Calculated properties

When interstitial O in amorphous In-Zn-O with an In/Zn atomic ratio of 1/1 (at a site where it rests at charge 0 as a peroxide ion, with O bonded to Zn at 1.99 Å, Zn at 2.16 Å, In at 2.21 Å, and O bonded to Zn at 2.12 Å, Zn at 2.19 Å, In at 2.30 Å) is calculated with HSE06 hybrid DFT (remark: a learned potential made the glass; not checked against measurements, and a related check on crystals missed; one site in one model), the transition level above valence band (0/-2) is 1.53 eV. When the formation of Co(TMEDA)Cl* and AlH3Cl* from Co(TMEDA)Cl2* and AlH3* over Al/Co-terminated CoAl(110) (tmeda: tetramethylethylenediamine) is calculated with harmonic transition-state theory on RPBE//rev-vdW-DF2 (remark: may include the slab's own magnetism; only an estimate, as no saddle converged; further bonds break past the saddle), the log10 of the forward rate constant in s⁻¹ (200 °C, per site at unit coverages) is 9.7, the log10 of the forward rate constant in s⁻¹ (300 °C, per site at unit coverages) is 10.1 and the log10 of the forward rate constant in s⁻¹ (400 °C, per site at unit coverages) is 10.5. We ran r2SCAN meta-GGA on Y–Gd co-doped polar o-phase HfO2 (Pca2_1) with Y on 6.25% and Gd on 6.25% of cation sites, compensated by vacancies on 3.12% of O sites (σ = 0, Hf28Y2Gd2O62 SQS (one configuration), monodomain, direction 1 = longest axis, direction 3 = +P defined from the fluorite structure) (remark: not checked against measurements) and found that its elastic constant C44 is 79 GPa, its elastic constant C55 is 65 GPa and its elastic constant C66 is 104 GPa. We ran RPBE//rev-vdW-DF2 on Ir(CH2CHCH)_ads → Ir_ads + CH2CHCH_ads on iridium (211) (remark: this method puts whole depositions too far uphill) and found that its reaction energy (each species adsorbed separately) is 0.09 eV. When the complexation reaction [HfF3(OH)(H2O)2] + HF ⇌ [HfF4(H2O)2] + H2O in aqueous medium is calculated with DLPNO-CCSD(T)/CBS//B3LYP-D4 plus ωB97M-V/SMD solvation with no outer waters (remark: not checked against measurements, and ωB97M-V/SMD's mean absolute error on binding constants is 8.1 log units), the log10 of the equilibrium constant at 25 °C is 10.4. When a vacancy of Zr next to interstitial H in HfZrO4 (space group Pc) (polar orthorhombic phase, Hf and Zr in alternate (001) planes, charge -1, C1 symmetry, local vibrational mode: the 3rd highest of 3, mainly a stretch of O-O) is calculated with PBEsol at r2SCAN's lattice (remark: its lab check passed, but had no case like this), the harmonic wavenumber is 861 cm-1. When an O atom (in HO2; bonded to H and O, and to Hf of the surface) of reacted H2O2 (split into HO2 (on Hf) and H (on O)) on clean monoclinic HfO2(-111) surface (adsorbate coverage of 0.76 per nm²) is calculated with r2SCAN on r2SCAN+rVV10 geometries (remark: other products may be lower; less sure, as electrons probably drifted into a level that the hole pulls down), the Bader charge of O (with the core hole, counting its charge) is -0.52 e and the adsorbate's gain of Bader electrons with the core hole (which overstates the charge transfer) is 0.40. We ran HSE06 (partly with r2SCAN force constants) + T-matrix and Boltzmann transport on a Zn_i center in wurtzite aluminium nitride (direction-averaged, q = +2, n_def = 1e20 cm⁻³, carrier-phonon scattering not included) (remark: the same calculation in r2SCAN missed its lab check on dopants that give free carriers; the defect's scattering is probably a little low) and found that its lattice thermal conductivity at 300 K (free paths limited by boundaries to 20 nm) is 25.7 W/(m K), its lattice thermal conductivity at 300 K (free paths limited by boundaries to 100 nm) is 49.2 W/(m K) and its lattice thermal conductivity at 300 K (free paths limited by boundaries to 1000 nm) is 74.8 W/(m K). When an In atom (bonded to 5 O; 3.16 Å from the defect) at an O vacancy (charge +2; the missing O was bonded to 4 In; nearest metals In at 2.1 Å, In at 2.3 Å, In at 2.7 Å, In at 2.9 Å and In at 3.2 Å) in amorphous 10:1:1 indium-gallium-zinc oxide is calculated with r2SCAN meta-GGA (remark: not checked against measurements; a learned potential made the glass; without the cell's charged background, about 0.2 eV higher per unit of positive charge; with the core hole its sign may differ), the initial-state In 1s binding-energy shift (relative to its element's mean in the defect-free film) is -0.34 eV and the initial-state In 1s binding-energy shift (relative to the same atom without the defect) is -0.26 eV. We ran PBEsol (partly with r2SCAN force constants) + T-matrix and Boltzmann transport on a P_Sn center in rutile tin(IV) oxide (space group P42/mnm, No. 136) (direction-averaged, q = +1, n_def = 1e20 cm⁻³, carrier-phonon scattering not included) (remark: the same calculation in r2SCAN missed its lab check on dopants that give free carriers) and found that its lattice thermal conductivity at 300 K (with only the defect's mass change) is 33.5 W/(m K). When the CHCOH adsorbate on Ru(10-11) is calculated with detailed balance with unit sticking on RPBE//rev-vdW-DF2 (remark: the same calculation in rev-vdW-DF2 missed its lab check on binding energies), the log10 of the desorption rate constant in s⁻¹ (200 °C) is -14.2, the log10 of the desorption rate constant in s⁻¹ (300 °C) is -8.6 and the log10 of the desorption rate constant in s⁻¹ (400 °C) is -4.7. We ran r2SCAN+rVV10//rev-vdW-DF2 on the reaction Cu(dmap)2* → Cu(dmap)* + dmap* on Al-terminated θ-CuAl2(001) precovered with 3.8 CH3 per nm² (1.83 nm² cell, dmap: 1-dimethylamino-2-propoxide) (remark: the same calculation in rev-vdW-DF2 missed its lab check on clean surfaces' barriers; the saddle has no imaginary mode on a rigid slab; the surface itself rearranges; the layer rearranges into a higher form than its reference, and a lower one may exist; the search may have missed a lower arrangement of the layer) and found that its energy of the transition state relative to the gas-phase reactant is -4.87 eV. When tetrakis(ethylmethylamido)hafnium adsorbed on a full inhibitor layer of bis(dimethylamino)dimethylsilane (bound by SiMe2(NMe2)2 + H* → SiC4H12N* + C2H7N; 2.1 per nm²), less one molecule per cell, on a-SiO2 with a surface OH coverage of 4.1 per nm² (lateral cell area 1.45 nm², under 10 Pa of gas) is calculated with transition-state theory on rev-vdW-DF2//r2SCAN+rVV10 (remark: not checked against measurements; one patch of a glass that a learned potential made; the reference layer relaxed to a lower form; the slab has a lower form; with estimated vibrations), the log10 of the equilibrium fractional coverage by the intact molecule, ignoring reactions (250 °C) is -9.3. We ran a collision-limit estimate on r2SCAN-D4//PBE0-D3(BJ) on the gas-phase reaction La(vinyl)Cl2 → LaCl2 + vinyl (remark: not checked against measurements) and found that its log10 of an upper bound on the high-pressure rate constant in s⁻¹ (200 °C) is -16.4, its log10 of an upper bound on the high-pressure rate constant in s⁻¹ (300 °C) is -10.3 and its log10 of an upper bound on the high-pressure rate constant in s⁻¹ (400 °C) is -6.0. We ran HSE06 hybrid DFT on a Mg_Zr center in monoclinic zirconium(IV) oxide (space group P21/c, No. 14) (lowest-energy configuration for each charge state) (remark: not checked against measurements) and found that its change in formation energy at a hydrostatic volume change of -1.5% (charge -2, Fermi level at the valence band top) is 30 meV, its change in formation energy at a hydrostatic volume change of +1.5% (charge -2, Fermi level at the valence band top) is -2 meV, its change in formation energy at -2% biaxial strain in the (001) plane (charge -2, Fermi level at the valence band top) is 195 meV, its change in formation energy at +2% biaxial strain in the (001) plane (charge -2, Fermi level at the valence band top) is -125 meV, its change in formation energy at -1% strain under uniaxial stress along [100] (charge -2, Fermi level at the valence band top) is 76 meV and its change in formation energy at +1% strain under uniaxial stress along [100] (charge -2, Fermi level at the valence band top) is -74 meV. When the CsCl-type RuSi(110) slab with one O-for-Si substitution 4.2 Å below its Ru/Si-terminated surface (O displaced from the lattice site after relaxation) is calculated with rev-vdW-DF2 (remark: this method missed its lab check on pure metals), the substitution energy (O taken from gaseous H2O minus H2, Si returned to solid Si) is 3.45 eV.